Simulation summary

InN5Sc4 [R-3m, no. 166] by BLYP => elastic modulus C13 78.16 GPa, elastic modulus C33 371.4 GPa, elastic modulus C44 101.2 GPa, Voigt-Reuss-Hill Poisson ratio ν_VRH 0.224
NbVO4 [I41md] by PBEsol => elastic modulus C13 157.0 GPa, elastic modulus C33 379.1 GPa, elastic modulus C44 108.1 GPa, maximum site-projected spin moment 1.285 μB, Voigt-Reuss-Hill Poisson ratio ν_VRH 0.302, longitudinal wave velocity of the polycrystalline aggregate 8.289 km s⁻¹